First-principles data

We ran MACE-MPA-0 (machine-learned potential) on a zinc substitutional on copper (Zn$_{Cu}$) (site 2 of 2) in CaMg$_{6}$Cu$_{6}$ (C2/m) (site fraction 1/12) and found that its substitutional energy is -0.11 eV.
When a cadmium substitutional on yttrium (Cd$_{Y}$) in y-YDS (site fraction 1/8) is calculated with vdW-DF2 (remark: doubtful: it includes the strain energy of another functional's geometry), the substitutional energy is 8.97 eV.